| Compound | System | Functional | Remark | Result |
|---|---|---|---|---|
| amorphous InZnO_x (In/Zn = 1/1) | no defects introduced | LAK on r²SCAN geometries | such values missed their lab check, which had only other elements; a learned potential made the glass | mean size of the quadrupole coupling C_Q of ¹¹⁵In (mean over 7 quenched samples) 197 MHz; mean size of the quadrupole coupling C_Q of ¹¹⁵In (lowest of 7 quenched samples) 177 MHz; mean size of the quadrupole coupling C_Q of ¹¹⁵In (highest of 7 quenched samples) 204 MHz; scatter (1σ) of the mean size of the quadrupole coupling C_Q of ¹¹⁵In (over 7 quenched samples) 10 MHz |
| amorphous InGaO_x (In/Ga = 1/2) | 24 In atoms, pristine structure from quench run 5 | r²SCAN with semicore states | such values missed their lab check, which had only other elements; a learned potential made the glass | mean size of the quadrupole coupling C_Q of ¹¹⁵In (over all) 241 MHz; mean size of the quadrupole coupling C_Q of ¹¹⁵In (over the 15 bonded to 5 O) 238 MHz; mean size of the quadrupole coupling C_Q of ¹¹⁵In (over the 9 bonded to 6 O) 244 MHz |
| non-crystalline In–Ga–Zn oxide with [In]:[Ga]:[Zn] = 1:4:1 | 12 In atoms, pristine structure from quench run 4 | LAK on r²SCAN geometries | such values missed their lab check, which had only other elements; a learned potential made the glass | mean size of the quadrupole coupling C_Q of ¹¹⁵In (over all) 199 MHz; mean size of the quadrupole coupling C_Q of ¹¹⁵In (over the 3 bonded to 5 O) 244 MHz; mean size of the quadrupole coupling C_Q of ¹¹⁵In (over the 9 bonded to 6 O) 184 MHz |
| non-crystalline In–Ga–Zn oxide with [In]:[Ga]:[Zn] = 2:1:3 | no defects introduced | LAK on r²SCAN geometries | such values missed their lab check, which had only other elements; a learned potential made the glass | mean size of the quadrupole coupling C_Q of ¹¹⁵In (mean over 7 quenched samples) 199 MHz; mean size of the quadrupole coupling C_Q of ¹¹⁵In (lowest of 7 quenched samples) 179 MHz; mean size of the quadrupole coupling C_Q of ¹¹⁵In (highest of 7 quenched samples) 224 MHz; scatter (1σ) of the mean size of the quadrupole coupling C_Q of ¹¹⁵In (over 7 quenched samples) 15 MHz |